DFT results

Sn$_2$ZnAu$_3$Sc$_3$ in No. 38
functional: vdW-DF3-opt2
remark: doubtful: it includes the strain energy of another functional's geometry
energy of mixing from ScAuSn and ScAuZn in the P-62m structure: -39.80 meV/atom

SnZn$_2$Au$_3$Sc$_3$ in No. 38
functional: AM05
remark: doubtful: it includes the strain energy of another functional's geometry
energy of mixing from ScAuSn and ScAuZn in the P-62m structure: -37.10 meV/atom